Computed values

Formula & Symmetry & Method & Result \\
\hline
hexagonal Al₃In₂IrSc₃ & P-62m, #189 & DFT-r2SCAN & absorptive part of the interband relative permittivity at 0.5 eV 51; absorptive part of the interband relative permittivity at 0.75 eV 32; absorptive part of the interband relative permittivity at 1 eV 23; absorptive part of the interband relative permittivity at 1.25 eV 20; absorptive part of the interband relative permittivity at 1.5 eV 21; absorptive part of the interband relative permittivity at 2 eV 20 \\
Pd5AuP & P4/mmm & DFT-r2SCAN & absorptive part of the interband relative permittivity at 0.5 eV 50; absorptive part of the interband relative permittivity at 0.75 eV 45; absorptive part of the interband relative permittivity at 1 eV 32; absorptive part of the interband relative permittivity at 1.25 eV 25; absorptive part of the interband relative permittivity at 1.5 eV 22; absorptive part of the interband relative permittivity at 2 eV 17 \\
orthorhombic Ti₅Ge₂Sb₂ & Cmce, #64 & DFT-r2SCAN & absorptive part of the interband relative permittivity at 0.5 eV 65; absorptive part of the interband relative permittivity at 0.75 eV 48; absorptive part of the interband relative permittivity at 1 eV 35; absorptive part of the interband relative permittivity at 1.25 eV 24; absorptive part of the interband relative permittivity at 1.5 eV 20; absorptive part of the interband relative permittivity at 2 eV 13 \\
hexagonal Zn₂Ca & P6/mmm, #191 & DFT-r2SCAN & absorptive part of the interband relative permittivity at 0.5 eV 17; absorptive part of the interband relative permittivity at 0.75 eV 18; absorptive part of the interband relative permittivity at 1 eV 21; absorptive part of the interband relative permittivity at 1.25 eV 24; absorptive part of the interband relative permittivity at 1.5 eV 19; absorptive part of the interband relative permittivity at 2 eV 5.7 \\
tetragonal Al₄Ga₃Ba₂Si & P-4m2, #115 & DFT-r2SCAN & absorptive part of the interband relative permittivity at 3 eV 18; absorptive part of the interband relative permittivity at 5 eV 5.4 \\
Ba5In5Sn & P-6m2 & DFT-r2SCAN & absorptive part of the interband relative permittivity at 3 eV 13; absorptive part of the interband relative permittivity at 5 eV 4.3 \\
hexagonal AuFr₃Po & P6₃/m, #176 & r²SCAN+rVV10 & absorptive part of the interband relative permittivity at 3 eV 3.0; absorptive part of the interband relative permittivity at 5 eV 3.3 \\
YW3B4 & Pmm2 & DFT-r2SCAN & absorptive part of the interband relative permittivity at 3 eV 16; absorptive part of the interband relative permittivity at 5 eV 11 \\
monoclinic Zr₄CO & P2/m, #10 & DFT-r2SCAN & absorptive part of the interband relative permittivity at 3 eV 12; absorptive part of the interband relative permittivity at 5 eV 8.6 \\
La2Ir3AuSi4 & P-4m2 & DFT-r2SCAN & absorptive part of the interband relative permittivity at 3 eV 10; absorptive part of the interband relative permittivity at 5 eV 9.7 \\
L21 InAg₂Dy & - & DFT-r2SCAN & absorptive part of the interband relative permittivity at 0.5 eV 16; absorptive part of the interband relative permittivity at 0.75 eV 14; absorptive part of the interband relative permittivity at 1 eV 24; absorptive part of the interband relative permittivity at 1.25 eV 23; absorptive part of the interband relative permittivity at 1.5 eV 19; absorptive part of the interband relative permittivity at 2 eV 22 \\
orthorhombic AuNi₂Ca₂ & Immm, #71 & DFT-r2SCAN & absorptive part of the interband relative permittivity at 0.5 eV 65; absorptive part of the interband relative permittivity at 0.75 eV 35; absorptive part of the interband relative permittivity at 1 eV 23; absorptive part of the interband relative permittivity at 1.25 eV 25; absorptive part of the interband relative permittivity at 1.5 eV 17; absorptive part of the interband relative permittivity at 2 eV 15 \\
tetragonal SnZrSc₂N & P4/mmm, #123 & DFT-r2SCAN & absorptive part of the interband relative permittivity at 3 eV 13; absorptive part of the interband relative permittivity at 5 eV 9.5 \\
hexagonal Ga₃Rh₂Y & P6/mmm, #191 & DFT-r2SCAN & absorptive part of the interband relative permittivity at 0.5 eV 90; absorptive part of the interband relative permittivity at 0.75 eV 51; absorptive part of the interband relative permittivity at 1 eV 41; absorptive part of the interband relative permittivity at 1.25 eV 18; absorptive part of the interband relative permittivity at 1.5 eV 10; absorptive part of the interband relative permittivity at 2 eV 8.4 \\
orthorhombic FeCr₃ & Cmmm, #65 & DFT-r2SCAN & absorptive part of the interband relative permittivity at 3 eV 24; absorptive part of the interband relative permittivity at 5 eV 12 \\
Ca4Ni2CuC5 & C2/m & DFT-r2SCAN & absorptive part of the interband relative permittivity at 3 eV 6.4; absorptive part of the interband relative permittivity at 5 eV 4.3 \\